{"compound": "BrCl2F6K3", "space_group": "C2/m, no. 12", "method": "LDA", "average electron effective mass [m_e]": 1.12}
{"compound": "Na4AgI5 (sodium silver iodide)", "space_group": "Immm, no. 71", "method": "PBEsol", "average electron effective mass [m_e]": 0.28}
{"compound": "CsFH", "space_group": "C2/m, no. 12", "method": "HSE06", "remark": "doubtful", "average electron effective mass [m_e]": 1.65}
{"compound": "BeHgP4Si2", "space_group": "I-4, no. 82", "method": "r2SCAN", "remark": "doubtful", "average electron effective mass [m_e]": 0.42}
{"compound": "Y2TeH4", "space_group": "R-3m", "method": "r2SCAN", "remark": "doubtful", "average electron effective mass [m_e]": 1.14}
{"compound": "Na2CaPbCl6 (sodium calcium lead chloride)", "space_group": "R3, no. 146", "method": "r2SCAN", "average electron effective mass [m_e]": 1.41}
{"compound": "NaKTe (sodium potassium telluride)", "space_group": "F-43m, no. 216", "method": "mTASK", "average electron effective mass [m_e]": 0.39}
{"compound": "BaCa2OSb2Sr", "space_group": "I4mm, no. 107", "method": "TASK", "average electron effective mass [m_e]": 0.26}
{"compound": "TiW2O8 (titanium tungsten oxide)", "space_group": "C2/m, no. 12", "method": "rVV10", "average electron effective mass [m_e]": 1.06}
{"compound": "LiCuHfBr6", "space_group": "R3", "method": "optB88-vdW", "remark": "doubtful", "average electron effective mass [m_e]": 1.48}
{"compound": "Ca2MgSe3 (calcium magnesium selenide)", "space_group": "Immm, no. 71", "method": "PBEsol", "remark": "doubtful", "average electron effective mass [m_e]": 0.39}
{"compound": "Rb2MgCdF6", "space_group": "Fm-3m", "method": "vdW-DF-C09", "average electron effective mass [m_e]": 0.49}